DFT results

crystal  symmetry  case  theory  remark  result
4H-carborundum  P6_3mc  substitutional Cl impurity at the C site, 4H polytype, charge +1, Cs symmetry, atom: the defect's Cl, with 4 Si as neighbours  HSE06 at r2SCAN's lattice  the ground state's spin is unsure  single-atom (Einstein) wavenumber (stiffest axis, with all other atoms held, 96-site cell, one k-point) 294 cm-1
wurtzite aluminium nitride  P6_3mc  N vacancy adjacent to a substitutional Be impurity at the Al site, charge +2, Cs symmetry, atom: the defect's Be, with 3 N as neighbours  PBEsol at r2SCAN's lattice  -  single-atom (Einstein) wavenumber (stiffest axis, with all other atoms held, 72-site cell, one k-point) 704 cm-1
zinc-blende indium monophosphide  -  H interstitial adjacent to a substitutional Se impurity at the P site, charge 0, C3v symmetry, atom: the defect's H, with 1 In as neighbours  DFT-r2SCAN  -  single-atom (Einstein) wavenumber (stiffest axis, with all other atoms held) 1323 cm-1; single-atom (Einstein) wavenumber (middle axis, with all other atoms held) 694 cm-1; single-atom (Einstein) wavenumber (softest axis, with all other atoms held) 691 cm-1
2H-WSe2  P63/mmc  Cl on Se's site next to Cl on Se's site, 2H polytype, at the measured lattice, charge 0, D3h symmetry, atom: one of the defect's two Cl, with 3 W as neighbours  DFT-HSE06  the structure may be metastable in r2SCAN  single-atom (Einstein) wavenumber (stiffest axis, with all other atoms held) 252 cm-1
alpha-aluminum(III) oxide  R-3c  substitutional Si impurity at the Al site adjacent to a substitutional La impurity at the Al site, charge -1, C1 symmetry, atom: the defect's Si, with 3 O as neighbours  PBEsol at r2SCAN's lattice  -  single-atom (Einstein) wavenumber (stiffest axis, with all other atoms held) 573 cm-1
2H-moly disulfide  -  substitutional Re impurity at the Mo site adjacent to a substitutional C impurity at the S site, 2H polytype, at the measured lattice, charge +1, Cs symmetry, atom: the defect's C, with 1 Re and 2 Mo as neighbours  DFT-r2SCAN  -  single-atom (Einstein) wavenumber (stiffest axis, with all other atoms held) 617 cm-1; single-atom (Einstein) wavenumber (middle axis, with all other atoms held) 610 cm-1; single-atom (Einstein) wavenumber (softest axis, with all other atoms held) 570 cm-1